Simulation summary

Q: What does r2SCAN on HSE06 geometries give for a V_N-C_B pair in h-BN (at the measured lattice, charge -1, spin 1/2, about C1 symmetry, nucleus: B with 3 N at 1.46 to 1.56 Å, 3.03 Å from the atom with the most spin) (remark: this charge is never the stable one; in a test radical the isotropic part was over 25% off the all-electron value)?
A: The isotropic ¹¹B hyperfine coupling constant is 0.00 MHz and the A_dip(¹¹B) (A∥ = A_iso + 2A_dip) is 0.99 MHz.